1. dissociation step Mo(NH$_3$)P(PF$_3$)(ad) → Mo(NH$_3$)P(ad) + PF$_3$(ad) on β-Mo$_2$N(001) with mixed Mo/N termination: harmonic transition-state theory on r²SCAN+rVV10//rev-vdW-DF2 (remark: the same calculation in rev-vdW-DF2 missed its lab check on barriers; only an estimate, as no saddle converged; further bonds break past the saddle) log10 k$_{fwd}$ (s⁻¹) at 200 °C 10.7, log10 k$_{fwd}$ (s⁻¹) at 300 °C 11.0, log10 k$_{fwd}$ (s⁻¹) at 400 °C 11.3, lg(k$_{rev}$/s⁻¹) at 300 °C, site-normalised, unit coverages 12.8
2. elementary step HCHO* + * → CH$_2$* + O* on Ni$_2$Al$_3$(10$\bar{1}$1) with Al termination: harmonic transition-state theory on RPBE//rev-vdW-DF2 log10 k$_{fwd}$ (s⁻¹) at 200 °C 3.9, log10 k$_{fwd}$ (s⁻¹) at 300 °C 5.6, log10 k$_{fwd}$ (s⁻¹) at 400 °C 6.8, lg(k$_{rev}$/s⁻¹) at 300 °C, site-normalised, unit coverages -9.5, log10 of the reactive uptake coefficient per gas-surface collision at T = 300 °C 0.0
3. reaction Ir(CH2CHCHCH2)(Cp)* → Ir(Cp)* + CH2CHCHCH2* on Ir(211) precovered with 7.7 NH per nm², simulation cell of 1.82 nm² in the surface plane: harmonic transition-state theory on RPBE//rev-vdW-DF2 (remark: the barrier may be too high, as the path starts above the reactants' lowest state; may be too fast, as any rise to the separated fragments isn't counted; the reactant is unbound in this method, so this means little) log10 k$_{fwd}$ (s⁻¹) at 200 °C 9.5, log10 k$_{fwd}$ (s⁻¹) at 300 °C 10.1, log10 k$_{fwd}$ (s⁻¹) at 400 °C 10.5
4. Zr(CH$_3$CH(CH$_2$)CH$_3$)Cl$_3$* → ZrCl$_3$* + CH$_3$CH(CH$_2$)CH$_3$* on the Al-terminated D0_23-ZrAl$_3$(110) surface: harmonic transition-state theory on optB88-vdW//rev-vdW-DF2 (remark: the same calculation in rev-vdW-DF2 missed its lab check on barriers) log10 k$_{fwd}$ (s⁻¹) at 200 °C 8.3, log10 k$_{fwd}$ (s⁻¹) at 300 °C 9.4, log10 k$_{fwd}$ (s⁻¹) at 400 °C 10.1, lg(k$_{rev}$/s⁻¹) at 300 °C, site-normalised, unit coverages 11.2
5. Mo(PF$_3$)$_6$* splitting into Mo(PF$_3$)$_5$* and PF$_3$* on the (112) facet of tetragonal MoSi$_2$, Si-terminated, with 3.6 CH$_3$ per nm² preadsorbed, simulation cell of 1.65 nm² in the surface plane: harmonic transition-state theory on RPBE//rev-vdW-DF2 (remark: the barrier may be too high, as the path starts above the reactants' lowest state; only an estimate, as no saddle converged; may be too fast, as any rise to the separated fragments isn't counted; the reactant is unbound in this method, so this means little) log10 k$_{fwd}$ (s⁻¹) at 200 °C -7.8, log10 k$_{fwd}$ (s⁻¹) at 300 °C -4.0, log10 k$_{fwd}$ (s⁻¹) at 400 °C -1.4
6. the reaction Hf(N(CH3)2)4(NH3)* → Hf(N(CH3)2)3(NH3)* + N(CH3)2* on Hf/N-terminated HfN(100): harmonic transition-state theory on RPBE//rev-vdW-DF2 log10 k$_{fwd}$ (s⁻¹) at 200 °C 6.0, log10 k$_{fwd}$ (s⁻¹) at 300 °C 7.3, log10 k$_{fwd}$ (s⁻¹) at 400 °C 8.2, lg(k$_{rev}$/s⁻¹) at 300 °C, site-normalised, unit coverages -2.3
7. RuH$_2$(PF$_3$)$_4$* → RuH$_2$(PF$_3$)$_3$* + PF$_3$* on Al/Ru-terminated RuAl(110): harmonic transition-state theory on r²SCAN+rVV10//rev-vdW-DF2 (remark: the same calculation in rev-vdW-DF2 missed its lab check on barriers; a pose with a barely broken bond is lower; only an estimate, as no saddle converged; the slab's lower magnetic state isn't used) log10 k$_{fwd}$ (s⁻¹) at 200 °C 9.5, log10 k$_{fwd}$ (s⁻¹) at 300 °C 10.0, log10 k$_{fwd}$ (s⁻¹) at 400 °C 10.4
8. CH$_3$CH$_2$I* → CH$_2$CH$_2$I* + H* on Ru(0001) precovered with 4.9 I/nm², simulation cell of 1.02 nm² in the surface plane: harmonic transition-state theory on rev-vdW-DF2 (remark: this method missed its lab check on clean surfaces' barriers) log10 k$_{fwd}$ (s⁻¹) at 200 °C 2.7, log10 k$_{fwd}$ (s⁻¹) at 300 °C 4.4, log10 k$_{fwd}$ (s⁻¹) at 400 °C 5.6, common logarithm of the reaction probability per surface collision from the gas phase at 300 °C, layer blocking not included -6.4
9. reaction Cu(P(CH3)3)(acac)* → Cu(acac)* + P(CH3)3* on Al-terminated θ-CuAl2(001) precovered with 5.5 CH3 per nm², 1.83 nm² cell, acac: acetylacetonate: harmonic transition-state theory on rev-vdW-DF2 (remark: this method missed its lab check on clean surfaces' barriers; the surface itself rearranges; the layer rearranges into a higher form than its reference, and a lower one may exist; it may split as it lands; the saddle has no imaginary mode on a rigid slab; may be too fast, as any rise to the separated fragments isn't counted; further bonds break past the saddle) log10 k$_{fwd}$ (s⁻¹) at 200 °C -4.7, log10 k$_{fwd}$ (s⁻¹) at 300 °C -1.9, log10 k$_{fwd}$ (s⁻¹) at 400 °C 0.1
10. decomposition of adsorbed SiOC(CF$_3$)(CHC(CF$_3$)(O)) to adsorbed hexafluoroacetylacetonate and an adsorbed silicon atom on Rh(100), hfac: hexafluoroacetylacetonate: harmonic transition-state theory on rev-vdW-DF2 (remark: this method missed its lab check on barriers; the barrier may be too low, as DFT didn't follow the whole path) log10 k$_{fwd}$ (s⁻¹) at 200 °C 8.2, log10 k$_{fwd}$ (s⁻¹) at 300 °C 9.1, log10 k$_{fwd}$ (s⁻¹) at 400 °C 9.7, lg(k$_{rev}$/s⁻¹) at 300 °C, site-normalised, unit coverages 5.4
11. MoO$_2$* dissociation to MoO* + O* over Si-precovered, Si-terminated Mo$_3$Si(110) (14.8 adatoms/nm²), simulation cell of 1.35 nm² in the surface plane: harmonic transition-state theory on RPBE//rev-vdW-DF2 (remark: the surface itself rearranges; a ligand has nearly left the adsorbed molecule; the layer has a lower arrangement that the search missed; the saddle has no imaginary mode on a rigid slab; a lower path, on which other bonds change too, may exist; the barrier may be too low, as DFT didn't follow the whole path) log10 k$_{fwd}$ (s⁻¹) at 200 °C 9.7, log10 k$_{fwd}$ (s⁻¹) at 300 °C 10.2, log10 k$_{fwd}$ (s⁻¹) at 400 °C 10.6
12. reaction MoCp(CO)2(NO)* → MoCp(CO)(NO)* + CO* on Mo(321) precovered with 10.8 H per nm², simulation cell of 1.67 nm² in the surface plane: harmonic transition-state theory on RPBE//rev-vdW-DF2 (remark: an adsorbed state may be short-lived; may be too fast, as any rise to the separated fragments isn't counted) log10 k$_{fwd}$ (s⁻¹) at 200 °C 8.6, log10 k$_{fwd}$ (s⁻¹) at 300 °C 9.4, log10 k$_{fwd}$ (s⁻¹) at 400 °C 9.9